formula  space group  functional  result
PtMgCa4  F-43m, cubic  r2SCAN  400–700 nm absorption cross section per volume of a sphere in water in the small-particle limit 50 μm²/μm³; 700–1350 nm absorption cross section per volume of a sphere in water in the small-particle limit 6.1 μm²/μm³
Pb5Mn3Cl16  Cm  r2SCAN+U+rVV10  atomic volume 29.2 Å3/atom
In2ScRbCl6  R-3, rhombohedral  HSE06  calculated smallest valence-to-conduction band separation at the same k-point 4.18 eV; calculated band gap including spin-orbit coupling 4.08 eV
MgCu2S2  P-3m1, trigonal  r2SCAN  bulk modulus 91 GPa